Simulation summary

K$_{3}$LuBi$_{2}$O$_{8}$ in P$\bar{3}$m1 by r2SCAN → reciprocal of the direction-averaged inverse hole effective mass 0.927 m_e
CsNa$_{2}$Bi in Pmmn, -1.5% strain applied along the [010] axis by HSE06 → V/N 41 Å3/atom
In$_{3}$Zn in Pm$\bar{3}$m by PBEsol → E$_{f}$ 0.1 eV/atom
YTiCu$_{2}$ in P4/mmm by HSE06 → net spin moment 0.4 μ_B/atom